First-principles data

Y3In4 (No. 148) was studied in r2SCAN meta-GGA, where its density of states at the Fermi level equals 0.67 per eV per atom. cubic PuAl3 was studied in r2SCAN meta-GGA, where its abs(m_spin) on Pu (SOC) equals 4.66 μ_B.